Relaxed structures from a DFT study of a single Ag adatom on bare anatase TiO2(101)

They can include metastable forms and reference structures, such as a clean host or a free molecule. Learned potentials proposed many of the starting structures, and made any amorphous part.

A clean slab (96 O and 48 Ti atoms), relaxed in r2SCAN+rVV10 with the first 36 atoms held:
144
Lattice="11.3252 0 0 0 10.2475 0 0 0 28.3" pbc="T T F"
O 3.774 1.525 2
O 7.549 1.525 2
O 11.324 1.525 2
O 1.886 6.649 2
O 5.661 6.649 2
O 9.436 6.649 2
O 1.886 3.627 2.66
O 5.661 3.627 2.66
O 9.436 3.627 2.66
O 3.774 8.751 2.66
O 7.549 8.751 2.66
O 11.324 8.751 2.66
Ti 3.774 3.12 2.878
Ti 7.549 3.12 2.878
Ti 11.324 3.12 2.878
Ti 1.886 8.243 2.878
Ti 5.661 8.243 2.878
Ti 9.436 8.243 2.878
Ti 3.774 0.345 3.408
Ti 7.549 0.345 3.408
Ti 11.324 0.345 3.408
O 3.774 5.083 3.402
O 7.549 5.083 3.402
O 11.324 5.083 3.402
Ti 1.886 5.469 3.408
Ti 5.661 5.469 3.408
Ti 9.436 5.469 3.408
O 1.886 10.207 3.402
O 5.661 10.207 3.402
O 9.436 10.207 3.402
O 3.774 2.171 4.378
O 7.549 2.171 4.378
O 11.324 2.171 4.378
O 1.886 7.295 4.378
O 5.661 7.295 4.378
O 9.436 7.295 4.378
O 1.886 5.042 5.45
O 5.661 5.042 5.45
O 9.436 5.042 5.45
O 3.774 10.166 5.45
O 7.549 10.166 5.45
O 11.324 10.166 5.45
Ti 3.774 1.666 6.323
Ti 7.549 1.666 6.323
Ti 11.324 1.666 6.323
Ti 1.886 6.79 6.323
Ti 5.661 6.79 6.323
Ti 9.436 6.79 6.323
O 1.886 2.066 6.383
O 5.661 2.066 6.383
O 9.436 2.066 6.383
O 3.774 7.19 6.383
O 7.549 7.19 6.383
O 11.324 7.19 6.383
O 3.774 3.564 6.927
O 7.549 3.564 6.927
O 11.324 3.564 6.927
O 1.886 8.688 6.927
O 5.661 8.688 6.927
O 9.436 8.688 6.927
Ti 1.886 3.948 6.987
Ti 5.661 3.948 6.987
Ti 9.436 3.948 6.987
Ti 3.774 9.071 6.987
Ti 7.549 9.071 6.987
Ti 11.324 9.071 6.987
O 3.774 0.603 7.846
O 7.549 0.603 7.846
O 11.324 0.603 7.846
O 1.886 5.726 7.846
O 5.661 5.726 7.846
O 9.436 5.726 7.846
O 1.886 3.521 8.954
O 5.661 3.521 8.954
O 9.436 3.521 8.954
O 3.774 8.644 8.954
O 7.549 8.644 8.954
O 11.324 8.644 8.954
Ti 3.774 0.176 9.813
Ti 7.549 0.176 9.813
Ti 11.324 0.176 9.813
Ti 1.886 5.3 9.813
Ti 5.661 5.3 9.813
Ti 9.436 5.3 9.813
O 1.886 0.559 9.873
O 5.661 0.559 9.873
O 9.436 0.559 9.873
O 3.774 5.683 9.873
O 7.549 5.683 9.873
O 11.324 5.683 9.873
O 3.774 2.058 10.418
O 7.549 2.058 10.418
O 11.324 2.058 10.418
O 1.886 7.181 10.418
O 5.661 7.181 10.418
O 9.436 7.181 10.418
Ti 1.886 2.458 10.477
Ti 5.661 2.458 10.477
Ti 9.436 2.458 10.477
Ti 3.774 7.582 10.477
Ti 7.549 7.582 10.477
Ti 11.324 7.582 10.477
O 1.886 4.205 11.351
O 5.661 4.205 11.351
O 9.436 4.205 11.351
O 3.774 9.329 11.351
O 7.549 9.329 11.351
O 11.324 9.329 11.351
O 1.886 1.952 12.422
O 5.661 1.952 12.422
O 9.436 1.952 12.422
O 3.774 7.076 12.422
O 7.549 7.076 12.422
O 11.324 7.076 12.422
Ti 1.886 3.779 13.393
Ti 5.661 3.779 13.393
Ti 9.436 3.779 13.393
O 3.774 4.164 13.395
O 7.549 4.164 13.395
O 11.324 4.164 13.395
Ti 3.774 8.903 13.393
Ti 7.549 8.903 13.393
Ti 11.324 8.903 13.393
O 1.886 9.288 13.395
O 5.661 9.288 13.395
O 9.436 9.288 13.395
Ti 1.886 1.004 13.921
Ti 5.661 1.004 13.921
Ti 9.436 1.004 13.921
Ti 3.774 6.128 13.921
Ti 7.549 6.128 13.921
Ti 11.324 6.128 13.921
O 3.774 0.496 14.143
O 7.549 0.496 14.143
O 11.324 0.496 14.143
O 1.886 5.619 14.143
O 5.661 5.619 14.143
O 9.436 5.619 14.143
O 1.886 2.599 14.8
O 5.661 2.599 14.8
O 9.436 2.599 14.8
O 3.774 7.722 14.8
O 7.549 7.722 14.8
O 11.324 7.722 14.8

A clean slab (96 O and 48 Ti atoms), relaxed in rev-vdW-DF2 with the first 36 atoms held:
144
Lattice="11.3252 0 0 0 10.2475 0 0 0 28.3" pbc="T T F"
O 3.774 1.525 2
O 7.549 1.525 2
O 11.324 1.525 2
O 1.886 6.649 2
O 5.661 6.649 2
O 9.436 6.649 2
O 1.886 3.627 2.66
O 5.661 3.627 2.66
O 9.436 3.627 2.66
O 3.774 8.751 2.66
O 7.549 8.751 2.66
O 11.324 8.751 2.66
Ti 3.774 3.12 2.878
Ti 7.549 3.12 2.878
Ti 11.324 3.12 2.878
Ti 1.886 8.243 2.878
Ti 5.661 8.243 2.878
Ti 9.436 8.243 2.878
Ti 3.774 0.345 3.408
Ti 7.549 0.345 3.408
Ti 11.324 0.345 3.408
O 3.774 5.083 3.402
O 7.549 5.083 3.402
O 11.324 5.083 3.402
Ti 1.886 5.469 3.408
Ti 5.661 5.469 3.408
Ti 9.436 5.469 3.408
O 1.886 10.207 3.402
O 5.661 10.207 3.402
O 9.436 10.207 3.402
O 3.774 2.171 4.378
O 7.549 2.171 4.378
O 11.324 2.171 4.378
O 1.886 7.295 4.378
O 5.661 7.295 4.378
O 9.436 7.295 4.378
O 1.886 5.035 5.472
O 5.661 5.035 5.472
O 9.436 5.035 5.472
O 3.774 10.159 5.472
O 7.549 10.159 5.472
O 11.324 10.159 5.472
Ti 3.774 1.66 6.343
Ti 7.549 1.66 6.343
Ti 11.324 1.66 6.343
Ti 1.886 6.783 6.343
Ti 5.661 6.783 6.343
Ti 9.436 6.783 6.343
O 1.886 2.068 6.393
O 5.661 2.068 6.393
O 9.436 2.068 6.393
O 3.774 7.191 6.393
O 7.549 7.191 6.393
O 11.324 7.191 6.393
O 3.774 3.565 6.974
O 7.549 3.565 6.974
O 11.324 3.565 6.974
Ti 1.886 3.952 7.026
Ti 5.661 3.952 7.026
Ti 9.436 3.952 7.026
O 1.886 8.689 6.974
O 5.661 8.689 6.974
O 9.436 8.689 6.974
Ti 3.774 9.076 7.026
Ti 7.549 9.076 7.026
Ti 11.324 9.076 7.026
O 3.774 0.612 7.884
O 7.549 0.612 7.884
O 11.324 0.612 7.884
O 1.886 5.736 7.884
O 5.661 5.736 7.884
O 9.436 5.736 7.884
O 1.886 3.517 9.011
O 5.661 3.517 9.011
O 9.436 3.517 9.011
O 3.774 8.641 9.011
O 7.549 8.641 9.011
O 11.324 8.641 9.011
Ti 3.774 0.179 9.868
Ti 7.549 0.179 9.868
Ti 11.324 0.179 9.868
O 1.886 0.566 9.921
O 5.661 0.566 9.921
O 9.436 0.566 9.921
Ti 1.886 5.302 9.868
Ti 5.661 5.302 9.868
Ti 9.436 5.302 9.868
O 3.774 5.689 9.921
O 7.549 5.689 9.921
O 11.324 5.689 9.921
O 3.774 2.062 10.503
O 7.549 2.062 10.503
O 11.324 2.062 10.503
O 1.886 7.186 10.503
O 5.661 7.186 10.503
O 9.436 7.186 10.503
Ti 1.886 2.471 10.552
Ti 5.661 2.471 10.552
Ti 9.436 2.471 10.552
Ti 3.774 7.595 10.552
Ti 7.549 7.595 10.552
Ti 11.324 7.595 10.552
O 1.886 4.219 11.421
O 5.661 4.219 11.421
O 9.436 4.219 11.421
O 3.774 9.343 11.421
O 7.549 9.343 11.421
O 11.324 9.343 11.421
O 1.886 1.958 12.518
O 5.661 1.958 12.518
O 9.436 1.958 12.518
O 3.774 7.082 12.518
O 7.549 7.082 12.518
O 11.324 7.082 12.518
Ti 1.886 3.793 13.486
Ti 5.661 3.793 13.486
Ti 9.436 3.793 13.486
O 3.774 4.179 13.467
O 7.549 4.179 13.467
O 11.324 4.179 13.467
Ti 3.774 8.916 13.486
Ti 7.549 8.916 13.486
Ti 11.324 8.916 13.486
O 1.886 9.303 13.467
O 5.661 9.303 13.467
O 9.436 9.303 13.467
Ti 1.886 1.02 14.029
Ti 5.661 1.02 14.029
Ti 9.436 1.02 14.029
Ti 3.774 6.144 14.029
Ti 7.549 6.144 14.029
Ti 11.324 6.144 14.029
O 3.774 0.505 14.266
O 7.549 0.505 14.266
O 11.324 0.505 14.266
O 1.886 5.629 14.266
O 5.661 5.629 14.266
O 9.436 5.629 14.266
O 1.886 2.622 14.91
O 5.661 2.622 14.91
O 9.436 2.622 14.91
O 3.774 7.746 14.91
O 7.549 7.746 14.91
O 11.324 7.746 14.91

A clean slab (96 O and 48 Ti atoms), relaxed in PBEsol with the first 36 atoms held:
144
Lattice="11.3252 0 0 0 10.2475 0 0 0 28.3" pbc="T T F"
O 3.774 1.525 2
O 7.549 1.525 2
O 11.324 1.525 2
O 1.886 6.649 2
O 5.661 6.649 2
O 9.436 6.649 2
O 1.886 3.627 2.66
O 5.661 3.627 2.66
O 9.436 3.627 2.66
O 3.774 8.751 2.66
O 7.549 8.751 2.66
O 11.324 8.751 2.66
Ti 3.774 3.12 2.878
Ti 7.549 3.12 2.878
Ti 11.324 3.12 2.878
Ti 1.886 8.243 2.878
Ti 5.661 8.243 2.878
Ti 9.436 8.243 2.878
Ti 3.774 0.345 3.408
Ti 7.549 0.345 3.408
Ti 11.324 0.345 3.408
O 3.774 5.083 3.402
O 7.549 5.083 3.402
O 11.324 5.083 3.402
Ti 1.886 5.469 3.408
Ti 5.661 5.469 3.408
Ti 9.436 5.469 3.408
O 1.886 10.207 3.402
O 5.661 10.207 3.402
O 9.436 10.207 3.402
O 3.774 2.171 4.378
O 7.549 2.171 4.378
O 11.324 2.171 4.378
O 1.886 7.295 4.378
O 5.661 7.295 4.378
O 9.436 7.295 4.378
O 1.886 5.053 5.45
O 5.661 5.053 5.45
O 9.436 5.053 5.45
O 3.774 10.177 5.45
O 7.549 10.177 5.45
O 11.324 10.177 5.45
Ti 3.774 1.677 6.325
Ti 7.549 1.677 6.325
Ti 11.324 1.677 6.325
Ti 1.886 6.801 6.325
Ti 5.661 6.801 6.325
Ti 9.436 6.801 6.325
O 1.886 2.078 6.386
O 5.661 2.078 6.386
O 9.436 2.078 6.386
O 3.774 7.202 6.386
O 7.549 7.202 6.386
O 11.324 7.202 6.386
O 3.774 3.574 6.922
O 7.549 3.574 6.922
O 11.324 3.574 6.922
O 1.886 8.698 6.922
O 5.661 8.698 6.922
O 9.436 8.698 6.922
Ti 1.886 3.959 6.983
Ti 5.661 3.959 6.983
Ti 9.436 3.959 6.983
Ti 3.774 9.083 6.983
Ti 7.549 9.083 6.983
Ti 11.324 9.083 6.983
O 3.774 0.612 7.845
O 7.549 0.612 7.845
O 11.324 0.612 7.845
O 1.886 5.736 7.845
O 5.661 5.736 7.845
O 9.436 5.736 7.845
O 1.886 3.536 8.952
O 5.661 3.536 8.952
O 9.436 3.536 8.952
O 3.774 8.66 8.952
O 7.549 8.66 8.952
O 11.324 8.66 8.952
Ti 3.774 0.188 9.815
Ti 7.549 0.188 9.815
Ti 11.324 0.188 9.815
Ti 1.886 5.312 9.815
Ti 5.661 5.312 9.815
Ti 9.436 5.312 9.815
O 1.886 0.573 9.876
O 5.661 0.573 9.876
O 9.436 0.573 9.876
O 3.774 5.697 9.876
O 7.549 5.697 9.876
O 11.324 5.697 9.876
O 3.774 2.07 10.41
O 7.549 2.07 10.41
O 11.324 2.07 10.41
O 1.886 7.194 10.41
O 5.661 7.194 10.41
O 9.436 7.194 10.41
Ti 1.886 2.471 10.471
Ti 5.661 2.471 10.471
Ti 9.436 2.471 10.471
Ti 3.774 7.595 10.471
Ti 7.549 7.595 10.471
Ti 11.324 7.595 10.471
O 1.886 4.217 11.349
O 5.661 4.217 11.349
O 9.436 4.217 11.349
O 3.774 9.34 11.349
O 7.549 9.34 11.349
O 11.324 9.34 11.349
O 1.886 1.972 12.416
O 5.661 1.972 12.416
O 9.436 1.972 12.416
O 3.774 7.096 12.416
O 7.549 7.096 12.416
O 11.324 7.096 12.416
Ti 1.886 3.796 13.394
Ti 5.661 3.796 13.394
Ti 9.436 3.796 13.394
O 3.774 4.179 13.403
O 7.549 4.179 13.403
O 11.324 4.179 13.403
Ti 3.774 8.92 13.394
Ti 7.549 8.92 13.394
Ti 11.324 8.92 13.394
O 1.886 9.303 13.403
O 5.661 9.303 13.403
O 9.436 9.303 13.403
Ti 1.886 1.021 13.909
Ti 5.661 1.021 13.909
Ti 9.436 1.021 13.909
Ti 3.774 6.144 13.909
Ti 7.549 6.144 13.909
Ti 11.324 6.144 13.909
O 3.774 0.512 14.133
O 7.549 0.512 14.133
O 11.324 0.512 14.133
O 1.886 5.636 14.133
O 5.661 5.636 14.133
O 9.436 5.636 14.133
O 1.886 2.61 14.795
O 5.661 2.61 14.795
O 9.436 2.61 14.795
O 3.774 7.734 14.795
O 7.549 7.734 14.795
O 11.324 7.734 14.795
